At the crystal optics for second-harmonic generation (r2SCAN+rVV10's bands, shifted to HSE06's gap) level, Sr2Pb2BrCl7 (No. 6) (wavelength: 1550) shows a SHG walk-off angle (best PM direction, 1550 nm fundamental) of 0.9 °, a birefringence Δn at 1550 nm of 0.051 and a shortest phase-matched second-harmonic wavelength of 524 nm.

At the crystal optics for second-harmonic generation (r2SCAN's bands, shifted to HSE06's gap) level, LiNbO3-type ZnSnO3 (R3c) (wavelength: 1550) shows a SHG walk-off angle (best PM direction, 1550 nm fundamental) of 0.8 °, a birefringence Δn at 1550 nm of 0.032 and a shortest phase-matched second-harmonic wavelength of 635 nm.